Simulation summary

Task: estimate the PBE0-D3(BJ) result for gaseous SnH2I2.
Answer: interatomic distance between the central tin atom and the hydrogen atom of the ligand 1.702 Å, interatomic distance between the central tin atom and the iodine atom of the ligand 2.676 Å, IAO atomic charge at the Sn center 0.66 e and Bader partial charge on the Sn centre 1.40 e

Q: What does r2SCAN + Boltzmann transport with a constant relaxation time give for LaPt (Cmcm) (r2SCAN structure, axes a < c < b) (remark: this method missed its lab check on Hall coefficients for a constant mean free path)?
A: The ordinary Hall coefficient R<sub>0</sub> at 295 K in a weak field parallel to a (negative for electron-like carriers) is -1.15 ×10⁻¹⁰ m³/C, the ordinary Hall coefficient for B ∥ b and ω<sub>cτ</sub> ≪ 1 at 295 K (R<sub>H</sub> < 0 for electrons) is -1.06 ×10⁻¹⁰ m³/C, the ordinary Hall resistivity per unit field ρ<sub>H</sub>/B at 295 K for weak B along c (negative for electron-like conduction) is -0.333 ×10⁻¹⁰ m³/C and the orientation-averaged normal Hall coefficient at 295 K (low field, negative for n-type conduction) is -0.848 ×10⁻¹⁰ m³/C.